{"compound": "the reaction MoO2(CH3)Br* → MoO2Br* + CH3* on Mo(321)", "method": "optB88-vdW//rev-vdW-DF2", "remark": "the same calculation in rev-vdW-DF2 missed its lab check; further bonds break past the saddle", "intrinsic activation energy of the surface step, from the adsorbed reactant [eV]": 0.36}
{"compound": "side-chain bond scission in cyclo[C(C(C)(CH2))CHCHC(CH2)CHCH]* to form cyclo[C(C(C)(CH))CHCHC(CH2)CHCH]* and H* on Ru(0001)", "method": "RPBE//rev-vdW-DF2", "intrinsic activation energy of the surface step, from the adsorbed reactant [eV]": 0.87}